Calculated properties

We ran r2SCAN meta-GGA on NaCuC2 [P4/mmm] and found that its E_f is 0.2 eV/atom.